Simulation summary

At the r2SCAN level, In(Sn) in Pd₇Sn (space group Fm3̄m) (1 of 4 replaced) shows an a-axis lattice constant of 7.917 Å, a mean dopant-site bond length (CN = 12) of 2.805 Å and a relative variation of the volume per atom of -0.068 %.
At the HSE06 level, Zn(Bi) (site 3 of 4) in Bi₄Ta₂O₁₁ (space group P1̄) (1 of 8 replaced) shows an a-axis lattice constant of 6.524 Å, a b of 7.631 Å, a unit cell dimension c of 9.946 Å, a mean dopant-site bond length (CN = 7) of 2.385 Å and a relative variation of the volume per atom of -2.430 %.
According to r2SCAN, Ti substituting for Y in YNiIn (space group P31m) (1 in 9) has an a-axis lattice constant of 7.433 Å, a unit cell dimension c of 3.681 Å, a mean dopant-site bond length (CN = 11) of 2.944 Å and a relative variation of the volume per atom of -2.327 %.
According to r2SCAN, Y₈Te (space group P6̄2m) has an a-axis lattice constant of 9.282 Å and a unit cell dimension c of 3.868 Å.
At the r2SCAN level, Zn(Al) (15-fold site) in Nb₃CrAl₂C₂ (space group P3m1) (1 of 8 replaced) shows an a-axis lattice constant of 3.057 Å, a unit cell dimension c of 13.53 Å, a mean dopant-site bond length (CN = 15) of 3.019 Å and a relative variation of the volume per atom of -0.041 %.
According to r2SCAN, La(Sr) in SrRh₂As₂ (space group P2₁/c) (1 of 8 replaced) has an a-axis lattice constant of 4.225 Å, a b of 11.32 Å, a unit cell dimension c of 8.436 Å, a mean dopant-site bond length (CN = 17) of 3.482 Å and a relative variation of the volume per atom of -0.644 %.
According to r2SCAN, Ru(Ti) in Pb₂TiNbO₆ (space group P4/mmm) (1 of 4 replaced) has an a-axis lattice constant of 4.003 Å, a unit cell dimension c of 8.005 Å, a mean dopant-site bond length (CN = 6) of 2.063 Å and a relative variation of the volume per atom of 0.149 %.
According to r2SCAN, S substituting for O (site 3 of 3) in In2Si2O7 (space group C2/m) (1 in 28) has an a-axis lattice constant of 6.678 Å, a b of 8.760 Å, a unit cell dimension c of 4.742 Å, an average distance from the dopant site to its nearest neighbor of 2.071 Å and a relative variation of the volume per atom of 2.505 %.